DFT results

compound, symmetry, case, functional, result
AgCu3Ba2O4, C2/m, under uniaxial strain of -2% in the [010] direction, r²SCAN, first-shell Ag bond distance (max.) 2.101 Å; strain averaged over the two transverse directions 0.535 %
Zn2Ag4Si2Se3S5, P1, -, r²SCAN, first-shell Ag bond distance (max.) 2.758 Å
Ag4CaP2, Cmmm, "biaxial ε_∥ = +1.6%, (001) plane", r²SCAN, first-shell Ag bond distance (max.) 2.929 Å; strain along the (001) plane normal -1.701 %
AgMnInTe3, P1, -, r²SCAN, first-shell Ag bond distance (max.) 2.820 Å
Ca6PtAg, Amm2, +2.25% uniaxial strain along [010], r²SCAN, first-shell Ag bond distance (max.) 3.320 Å; strain averaged over the two transverse directions -0.931 %
HgAg2GeSe3Te, Cm, pressurized to 1 GPa, r²SCAN, first-shell Ag bond distance (max.) 2.788 Å; ΔV/V -2.406 %
AgNaF2, P21/m, under uniaxial strain of +1% in the [100] direction, r²SCAN, first-shell Ag bond distance (max.) 2.891 Å; strain averaged over the two transverse directions -0.352 %
GaAl2Ag3Au3Y3, Imm2, under uniaxial strain of +2.4% in the [001] direction, PBEsol, first-shell Ag bond distance (max.) 3.719 Å; strain averaged over the two transverse directions -1.016 %